Computed values

the reaction CH3N(CH2)CH3* → CH3N(CH2)CH2* + H* on Mo(110); RPBE//rev-vdW-DF2; forward activation barrier from the adsorbed reactant: 0.73 eV
β-Si3N4 (space group P63/m), interstitial Fe, charge +2, spin 2, about Ci symmetry; DD-PBE0 on HSE06 geometries; N↑ − N↓ summed over all Fe atoms: 3.73 electrons; N↑ − N↓ summed over all N atoms: 0.26 electrons; N↑ − N↓ summed over all Si atoms: 0.01 electrons
bare Rh(111), surface Rh atom (bonded to H and 9 Rh; level with the adsorbate-free surface's top heavy atom; one of 3 alike) beside reacted HBr (split into Br (on Rh) and H (on Rh)), coverage 1.01 per nm²; r2SCAN ΔSCF on r2SCAN+rVV10 geometries (remark: other products may be lower); rhodium 3d5/2 electron binding energy below the Fermi level after calibration against a single experimental peak: 306.81 eV; Rh 3d5/2 BE shift from the substrate signal: -0.41 eV; initial-state component of the Rh 3d5/2 binding energy shift with respect to the substrate line: -0.46 eV; final-state contribution to the Rh 3d5/2 core-level shift relative to the substrate peak: 0.05 eV
isolated neutral P–Zr diatomic system, lowest state found, referenced to the free atoms; scalar-relativistic MP2 (remark: not checked against measurements); interaction potential at an internuclear distance of 1.2 Å: 45.99 eV; interaction potential at an internuclear distance of 1.3 Å: 29.31 eV; interaction potential at an internuclear distance of 1.4 Å: 18.41 eV; interaction potential at an internuclear distance of 1.5 Å: 10.65 eV; interaction potential at an internuclear distance of 1.6 Å: 5.143 eV; interaction potential at an internuclear distance of 1.8 Å: -1.235 eV
the gas-phase dissociative ionization e⁻ + ZrMe2 → ZrMe + CH3⁺ + 2 e⁻; B2GP-PLYP-D3(BJ)//ωB97X-D3(BJ) (remark: not checked against measurements; a ground state's spin is unsure; spin-contaminated); 0 K thermochemical threshold energy: 12.75 eV
amorphous In-Ga-Zn-O (In:Ga:Zn = 2:1:1), Ga atom (neighbours O at 1.82, 1.83, 1.86 and 1.92 Å; nearest metal Zn at 3.03 Å; 2.09 Å from the defect) at an O vacancy (charge +2; the missing O was bonded to 1 In, 2 Ga and 1 Zn; nearest metals Ga at 2.1 Å, Ga at 2.2 Å, In at 2.7 Å, Ga at 3.0 Å and Zn at 3.1 Å); DFT-r2SCAN (remark: such values missed their lab check; a learned potential made the glass; includes a lasting rearrangement of the glass); ⁷¹Ga C_Q: 12.1 MHz; quadrupolar asymmetry parameter ηQ: 0.56
L10 CuAu (space group P4/mmm); DFT-r2SCAN (remark: not checked against measurements; the lattice has imaginary phonons at 295 K in one or more functionals); ballistic conductance per unit area across the (001) plane: 0.876 ×10¹⁵ S/m²; ballistic conductance per unit area across the (100) plane: 0.997 ×10¹⁵ S/m²; ballistic conductance per unit area across the (110) plane: 0.944 ×10¹⁵ S/m²; ballistic conductance per unit area across the (101) plane: 0.916 ×10¹⁵ S/m²; ballistic conductance per unit area across the (111) plane: 0.963 ×10¹⁵ S/m²; average Sharvin conductance per unit area over all plane orientations: 0.942 ×10¹⁵ S/m²
amorphous InGaZnO4 cooled from the melt at 3 K/ps, Ga atom (neighbours O at 1.83, 1.84 and 1.88 Å; nearest metal Zn at 2.97 Å; 1.6 Å from the defect) with the most spin in its sphere at an O vacancy (charge +1; the missing O was bonded to 2 Ga and 1 Zn; nearest metals Ga at 1.6 Å, Zn at 1.7 Å, Ga at 2.1 Å, Zn at 3.6 Å and Zn at 3.6 Å); LAK on r2SCAN geometries (remark: not checked against measurements; a learned potential made the glass; the isotropic part lacks core polarization; this form is never the stable one in HSE06); ⁶⁹Ga isotropic HFC constant: 1468 MHz; principal value of A(⁶⁹Ga) with the smallest magnitude: 1397 MHz; ⁶⁹Ga HFC tensor principal value of intermediate magnitude: 1399 MHz; principal ⁶⁹Ga hyperfine coupling constant of largest magnitude: 1610 MHz